{"compound": "tetragonal ScInN₂", "space_group": "P4/mmm, tetragonal", "system": "(110) facet, thickness t = 9.1 Å", "method": "revPBE", "computed E_g [eV]": 0.22}
{"compound": "tetragonal iron trigallide (FeGa₃)", "space_group": "P4₂/mnm, tetragonal", "system": "(001) facet, thickness t = 9.8 Å", "method": "DFT (PBE)", "remark": "doubtful", "work function φ [eV]": 4.47}
{"compound": "monoclinic MgZnSi₂O₆", "space_group": "C2/c, monoclinic", "method": "rigid-ion Morse (force field)", "Hill shear modulus [GPa]": 57.56, "aggregate Young's modulus Y (VRH) [GPa]": 144.1, "maximum phonon frequency at Γ (simulation cell) [cm⁻¹]": 1005, "ν_VRH": 0.251, "longitudinal wave speed c_L in a polycrystal [km/s]": 6.923, "S-wave velocity of the polycrystalline material [km/s]": 3.990}
{"compound": "monoclinic cobalt metavanadate (CoV₂O₆)", "space_group": "C2/m, monoclinic", "system": "Ti-for-vanadium substitution (Ti_V), 1 in every 6 substituted", "method": "DFT (PBEsol)", "remark": "doubtful: this method may have relaxed the cell to another structure than the given one", "lattice parameter a [Å]": 9.873, "lattice parameter b [Å]": 3.230, "lattice constant c [Å]": 7.060, "⟨d_NN⟩ (dopant site, 4-fold coordination) [Å]": 1.844}
{"compound": "Si3Ge2Sn", "space_group": "P3m1", "method": "DFT (PBEsol)", "bulk elastic modulus [GPa]": 72}
{"compound": "tetragonal CeRh₂P₂", "space_group": "P4/nmm, tetragonal", "system": "(100) facet, thickness t = 4.1 Å", "method": "DFT (PBEsol)", "work function φ [eV]": 4.25}
{"compound": "HfSnGe2O8", "space_group": "C222", "system": "neutral Ge vacancy, 36-atom cell", "method": "TPSS", "total magnetic moment per cell [μB]": 4, "highest spin magnetic moment among all atomic sites [μB]": 0.583}
{"compound": "cubic ReSTe", "space_group": "F4̄3m, cubic", "system": "(001) facet, thickness t = 10.2 Å", "method": "DFT (r2SCAN)", "remark": "doubtful: it includes the strain energy of another functional's geometry", "specific surface energy [J/m2]": 0.59}